First-principles data

Crystal  Space group  Case  Functional  Result
Zr₆NO  R-3  neutral O vacancy defect, 32-atom supercell  HSEsol  N(E) within ~0.4 eV of EF 0.478 states/eV per atom
In₂AlGaNAs₃  Aem2  -  r2SCAN  N(E) within ~0.4 eV of EF 0.046 states/eV per atom; enthalpy of mixing ΔH_mix from the Pmm2 end members In₂Al₂NAs₃ and In₂Ga₂NAs₃ 1.194 meV atom⁻¹